Calculated properties

Ba2Rh2Zn in No. 166; LDA (remark: doubtful: it includes the strain energy of another functional's geometry); formation energy -0.2 eV/atom
CsKWO2F4 in No. 8, +1.5% biaxial strain in the (001) plane; rev-vdW-DF2; energy relative to the unstrained cell 1.318 meV/atom; mean in-plane stress, positive in tension 0.815 GPa